Simulation summary

Within PBEsol + Landauer transport, the Σ13 (31-40)[0001] symmetric tilt grain boundary in AlB2-type TiB2 (remark: the same calculation in r2SCAN missed its lab check on pure metals' clean boundaries) is found to have a RA of 2.75 fΩ m², a mean probability of electron backscattering at the interface of 48.7 % and a Landauer conductance per unit area of 0.1770 ×10¹⁵ S/m².

B_C–O_C in 4H-silicon carbide (P63mc) (4H, q = 0, Cs symmetry) was studied in PBEsol at r2SCAN's lattice, where its interatomic distance d_O–Si from the defect O, averaged over 2 adjacent Si atoms equals 1.842 Å and its interatomic distance d_B–Si from the defect B, averaged over 4 adjacent Si atoms equals 1.915 Å.

magnesium-doped AlSb (F-43m) with a dopant concentration of 5.4×10²⁰ atoms/cm³ (3.12% of the aluminum replaced) (regular array of uncharged dopant atoms, r2SCAN+rVV10-optimized cell of the undoped host, spin-orbit effects omitted) was studied in HSE06 on r2SCAN geometries (remark: not checked against measurements), where its E_VBM − EF (pristine host, rigid bands, equal hole concentration) equals 0.177 eV and its rigid-band density of states at the Fermi level of the undoped host at the same hole concentration equals 4.6e+21 per eV per cm³.

Within ωB97M-V/SMD//B3LYP-D4, the third intermediate in the aqueous cleavage of the Si-O bond of Si(NH2)(OH)2-OSiH3 (a cluster model of silicon oxynitride) by OH⁻ with N(CH3)4⁺ (3 further explicit waters, etchant at 1 mol/L, its parts already together, associative path; at this point: adduct) is found to have a Wiberg bond index (WBI) for the Si-O bond to the departing group of 0.55, an IAO-derived charge of the silicon center of 1.81 e and an IAO partial charge of the leaving oxygen atom of -1.04 e.

Within DFT-r2SCAN, mode I cleavage on (111) in boron nitride (F-43m) (stepped cleavage, 5.11 × 5.11 Å surface cell, γ = 60°) (remark: not checked against measurements; may depend on the slab's thickness; the slab has begun to turn into another phase) is found to have a relaxed cleavage energy (sum over both faces, most stable structure found in r2SCAN) of 8.44 J m-2.

gaseous SeCl(NHtBu)⁺ (doublet, cation of: (tert-butylamido)chloroselenium) was studied in ωB97X-D3(BJ) (remark: the ion is at best metastable), where its charge on the Se atom from Hirshfeld population analysis (HPA) equals 0.49 e, its charge on the Cl atom from Hirshfeld population analysis (HPA) equals 0.07 e, its Hirshfeld charge on the tert-butylamido ligand equals 0.44 e, its Hirshfeld spin density on Se equals 0.47, its Hirshfeld spin density on Cl equals 0.06 and its Hirshfeld spin population of the NHtBu ligand equals 0.47.

Sb on Al's site in IrAl (Pm-3m) was studied in RPBE on r2SCAN geometries (remark: not checked against measurements; may not be converged with the cell's size), where its solution energy of Sb relative to bulk Sb and bulk Al equals 4.48 eV.

Within DFT-HSE06, C at an interstitial site near the interface between (0001)-oriented 4H-SiC and its Al2O3 overlayer (1.0 Å into the amorphous Al2O3 from interface 1, the Si face, (0001), of 4H-SiC against Al2O3, bonded to 1 O + 1 Si at charge +2, bonded to 1 Al + 1 H + 1 O + 1 Si at charge -2) (remark: one site in one model; includes a wider rearrangement of the stack; the defect moves or rebonds away from this site; not converged with the cell's size; this method missed its lab check) is found to have an effective correlation energy U_eff at charge state -1 of 0.67 eV.

An O atom (bonded to 3 Ga; 2.24 Å from the defect) at interstitial H (charge -1; as H on metal; nearest metals Ga at 1.7 Å, Ga at 1.9 Å, Ga at 2.7 Å, Ga at 3.3 Å and Ga at 3.4 Å) in amorphous oxide of Ga and Zn in the atomic ratio 5:1 was studied in HSE06 on r2SCAN geometries (remark: such values missed their lab check; a learned potential made the glass; usually not the lowest form at this charge), where its ¹⁷O C_Q equals 5.86 MHz.

CH3OH adsorbed on Rh(111) precovered with 11.9 F per nm² (1.01 nm² cell) was studied in r2SCAN+rVV10//rev-vdW-DF2 (remark: the same calculation in rev-vdW-DF2 missed its lab check on clean surfaces; the slab's lower magnetic state isn't used), where its adsorption energy E_ads (negative = bound) equals -1.63 eV and its change in adsorption energy relative to the clean surface (positive = weaker binding) equals -0.80 eV.

the gas-phase ligand exchange Sb(N(CH3)2)3 + Zn(C2H5)2 → Sb(N(CH3)2)2(C2H5) + Zn(N(CH3)2)(C2H5) was studied in PBE0-D3(BJ)//ωB97X-D3(BJ) (remark: not checked against measurements), where its enthalpy of reaction at 298 K equals -8.0 kJ/mol.

Within harmonic transition-state theory on optB88-vdW//rev-vdW-DF2, CH3CH2I* → C2H5* + I* on EtCp-precovered Ir(111) (1.9 EtCp/nm²) (slab cell with a surface area of 1.61 nm²) (remark: the same calculation in rev-vdW-DF2 missed its lab check on clean surfaces' barriers; any barrier to entering the layer is left out; further bonds break past the saddle) is found to have a log10(sr) at 300 °C, with sr the reactive sticking coefficient without blocking by the layer of 0.0.

the gas-phase ion-pair formation e⁻ + Mo(CO)(PMe3) → Mo(CO)⁻ + PMe3⁺ + e⁻ was studied in CCSD(T)//ωB97X-D3(BJ) (remark: not checked against measurements; some of this molecule's thresholds have a large triples correction; a ground state's spin is unsure), where its thermochemical threshold Eth(0 K) equals 8.56 eV.

Within PBEsol with a finer k-mesh on r2SCAN+rVV10 geometries, a shorted capacitor of tetragonal (P4mm) PbZr0.5Ti0.5O3 (001) between Cu(001) electrodes (16 cation planes thick, ending in (Zr,Ti)O2 below and PbO above, ordered alloy, fcc Cu strained to fit the film, single domain) (remark: not checked against measurements; an interface reacted) is found to have an areal energy difference ΔE/A (polarised up minus polarised down) of -0.84 J m-2.

Cu_Zn–N_O in zincite (zinc(II) oxide) (charge 0, Cs symmetry, local vibrational mode: the only one, mainly a stretch of Cu-N) was studied in DFT-r2SCAN (remark: its lab check passed, but had no case like this; may lie within the host's longitudinal optical band), where its ω_harm equals 607 1/cm and its harmonic vibrational frequency with the defect's ¹⁴N replaced by ¹⁵N equals 590 1/cm.

A free-standing 1.19 nm thick (101) film of MoSi2 (I4/mmm) (12 atomic layers, both faces Si-terminated and cut 0.99 Å above the next Mo layer, with 7.4 O atoms/nm² adsorbed in an ordered layer on the top face, 300 K, current along [1-1-1]) was studied in PBEsol on rescaled r2SCAN geometries (remark: not checked against measurements), where its ballistic Landauer conductance per width equals 5.59 G₀/nm, its conductance per unit cross-section in the ballistic limit equals 0.366 ×10¹⁵ S/m², its Sharvin conductance per unit area relative to the bulk value equals 2.35, its conductivity normalised by its bulk value at the same constant τ equals 0.905 and its ballistic conductance normalized to the clean-film value in the same crystallographic direction equals 0.883.